Computed values

We ran DFT-LDA on NbSnSe₂S₂ in P2/m (remark: doubtful: it includes the strain energy of another functional's geometry) and found that its mixing energy relative to NbSnS₄ and NbSnSe₄ in the P2/m structure is -1.476 meV/atom.